Simulation summary

Cd4SeS2Te (space group Pmm2, #25) was studied in Stillinger-Weber (force field), where its shear sound speed (polycrystalline) equals 2.401 km s⁻¹ and its Debye temperature from elastic wave velocities equals 262.7 K.
Within GFN1-xTB (tight binding), Si7Ge (space group P-43m, #215) is found to have a shear sound speed (polycrystalline) of 4.229 km s⁻¹ and a Debye temperature from elastic wave velocities of 497.8 K.